DFT results

amorphous InGaZnO4 of low density (5.53 g/cm³), O atom (bonded to 1 In, 1 Ga and 1 Zn at 1.86 to 2.10 Å), defect-free, quenched sample 8 by HSE06 on r2SCAN geometries (remark: such values missed their lab check; a learned potential made the glass) → ¹⁷O quadrupole coupling C_Q (eQV_zz/h) 4.57 MHz
amorphous InGaZnO_x (In/Ga/Zn molar ratio 2/1/2), O atom (bonded to 2 In and 1 Ga; 3.56 Å from the defect) at an O vacancy (charge +2; the missing O was bonded to 2 In, 1 Ga and 1 Zn; nearest metals Ga at 2.1 Å, Zn at 2.4 Å, In at 2.4 Å, In at 2.6 Å and Ga at 3.2 Å) by HSE06 on r2SCAN geometries (remark: such values missed their lab check; a learned potential made the glass) → ¹⁷O quadrupole coupling C_Q (eQV_zz/h) 6.47 MHz
amorphous InGaZnO_x (In/Ga/Zn molar ratio 3/1/2), O atom (bonded to 1 In and 2 Zn at 1.87 to 2.00 Å), undefected host, quenched structure no. 5 by HSE06 on r2SCAN geometries (remark: such values missed their lab check; a learned potential made the glass) → ¹⁷O quadrupole coupling C_Q (eQV_zz/h) 4.21 MHz
amorphous Ga2O3, O atom (bonded to 3 Ga; 3.13 Å from the defect) at an O vacancy holding one H (charge -1; as H on metal; the missing O was bonded to 3 Ga; nearest metals Ga at 1.1 Å, Ga at 1.6 Å, Ga at 2.5 Å, Ga at 3.1 Å and Ga at 3.4 Å) by LAK on r2SCAN geometries (remark: such values missed their lab check; a learned potential made the glass; metals trap two of the electrons, and in HSE06 such forms are almost never as stable as charge +1) → ¹⁷O quadrupole coupling C_Q (eQV_zz/h) 5.86 MHz